First-principles data

Q: What does r2SCAN give for Hf5Ga4 (P63/mcm)?
A: The D_calc is 11.57 g/cm³, the decomposition energy ΔEd (compound minus competing phases) is 58 meV/atom, the cohesive energy (E_coh) is 5.30 eV per atom and the DOS at EF is 0.85 per eV per atom.